Computed values

Task: estimate the vdW-DF-cx result for Ba2In (space group Pnma).
Answer: density of states N(E) averaged over approximately EF ± 0.4 eV 1.108 states/eV per atom

Q: What does DFT-PBEsol give for V_{I}^{×} (next to 1 In and 5 Tl) in Tl3In2I5 (space group C2/m) (30 atoms/cell)?
A: The calculated width of the largest electronic gap close to EF is 1.148 eV and the calculated energy of the lowest unoccupied state relative to the highest occupied state is 0.000 eV.

Q: What does SevenNet-0 (machine-learned potential) give for Pt_{Ni} in ZrNiB4 (space group Cmmm) (1/4 substitution)?
A: The substitution energy E_sub is 1.16 eV.

Q: What does DFT-PBEsol give for a neutral Ni-on-Ca antisite in CaLaNi4In2 (space group Pmm2) (32-atom cell, from the pure elements)?
A: The formation energy E_f is 2.22 eV.